First-principles data

URu2Sb (#194) by DFT (PBE) → ΔE<sub>f</sub> -0.21 eV atom⁻¹
cubic CaAu (Pm-3m) by r2SCAN meta-GGA → ΔE<sub>f</sub> -0.81 eV atom⁻¹
orthorhombic YSn (Cmcm) by r2SCAN meta-GGA → ΔE<sub>f</sub> -0.85 eV atom⁻¹
tetragonal CePt<sub>2</sub>Si<sub>2</sub> (P4/nmm) by DFT (PBEsol) → ΔE<sub>f</sub> -1.12 eV atom⁻¹
LaPd2P2 (I4/mmm) by DFT (PBEsol) → ΔE<sub>f</sub> -1.08 eV atom⁻¹
monoclinic Cs<sub>3</sub>YH<sub>6</sub> (P2<sub>1</sub>/c) by DFT (PBE) → ΔE<sub>f</sub> -0.26 eV atom⁻¹
Mn2FeGaO6 (R3) by r2SCAN+U → ΔE<sub>f</sub> -1.92 eV atom⁻¹
tetragonal CmAsTe (I4/mmm) by r2SCAN+rVV10 → ΔE<sub>f</sub> -1.24 eV atom⁻¹
tetragonal Cs<sub>2</sub>CrGeCl<sub>6</sub> (I4/mmm) by r2SCAN+U+rVV10 → ΔE<sub>f</sub> -1.64 eV atom⁻¹
monoclinic CsNaFeO<sub>3</sub> (C2/c) by r2SCAN+U → ΔE<sub>f</sub> -1.58 eV atom⁻¹
Li14N5 (R-3m) by r2SCAN meta-GGA → ΔE<sub>f</sub> -0.39 eV atom⁻¹
Heusler Fe<sub>2</sub>VAl by DFT-LDA → ΔE<sub>f</sub> -0.46 eV atom⁻¹
orthorhombic ZrRhP (Pnma) by r2SCAN meta-GGA → ΔE<sub>f</sub> -1.39 eV atom⁻¹
cubic Li<sub>3</sub>YO<sub>3</sub> (Pm-3m) by r2SCAN meta-GGA → ΔE<sub>f</sub> -2.50 eV atom⁻¹
orthorhombic Cs<sub>2</sub>AuOBr (C222<sub>1</sub>) by r2SCAN+rVV10 → ΔE<sub>f</sub> -1.31 eV atom⁻¹
orthorhombic caesium tungstate (Pnma) by HSEsol → ΔE<sub>f</sub> -2.22 eV atom⁻¹
orthorhombic cesium tetrabromopalladate (Cmce), NM calculation by r2SCAN+rVV10 → ΔE<sub>f</sub> -1.39 eV atom⁻¹
ScPt4AuGe (P4/mmm), no spin by r2SCAN meta-GGA → ΔE<sub>f</sub> -0.78 eV atom⁻¹
trigonal KBiSiO<sub>5</sub> (P321) by r2SCAN meta-GGA → ΔE<sub>f</sub> -1.87 eV atom⁻¹
tetragonal Cs<sub>5</sub>GdO<sub>4</sub> (I-4) by DFT (PBE) → ΔE<sub>f</sub> -1.59 eV atom⁻¹
tetragonal ThRu<sub>2</sub>Si<sub>2</sub> (P4/nmm) by r2SCAN meta-GGA → ΔE<sub>f</sub> -0.85 eV atom⁻¹
FeO(OH) (Pmn21) by r2SCAN+U → ΔE<sub>f</sub> -1.47 eV atom⁻¹ [experimental value: FeO(OH) (goethite, Pnma): formation enthalpy = -558.98 kJ/mol (298 K)]
Ba2Co2O5 (Cc) by r2SCAN meta-GGA → ΔE<sub>f</sub> -2.06 eV atom⁻¹
orthorhombic RbCu<sub>2</sub>F<sub>7</sub> (Cmmm) by r2SCAN meta-GGA → ΔE<sub>f</sub> -1.98 eV atom⁻¹
trigonal Cr<sub>2</sub>IrN (P-3m1) by r2SCAN meta-GGA → ΔE<sub>f</sub> -0.41 eV atom⁻¹
monoclinic Na<sub>2</sub>Mn<sub>3</sub>S<sub>4</sub> (Cm) by r2SCAN+rVV10 → ΔE<sub>f</sub> -1.15 eV atom⁻¹
rhombohedral cesium hexafluoroaurate(V) (R-3) by r2SCAN+rVV10 → ΔE<sub>f</sub> -1.75 eV atom⁻¹
orthorhombic ThRuAl<sub>2</sub> (Cmcm) by r2SCAN meta-GGA → ΔE<sub>f</sub> -0.64 eV atom⁻¹
perovskite LTON (Imma) by HSE06 hybrid DFT → ΔE<sub>f</sub> -2.78 eV atom⁻¹
cubic Li<sub>2</sub>CuAs (F-43m) by HSE06 hybrid DFT → ΔE<sub>f</sub> -0.58 eV atom⁻¹
hexagonal Zr<sub>3</sub>Ti<sub>2</sub>As<sub>3</sub> (P6<sub>3</sub>/mcm) by r2SCAN meta-GGA → ΔE<sub>f</sub> -1.06 eV atom⁻¹
GdTe2 (Immm) by r2SCAN meta-GGA → ΔE<sub>f</sub> -1.37 eV atom⁻¹